Computed values

r2SCAN gives trigonal IrSrK2 [P-3m1] a density of 2.94 g/cm³, an energy above competing phases of 35 meV/atom, a cohesive energy of 2.80 eV/atom and a states at Fermi level of 0.68 per eV per atom.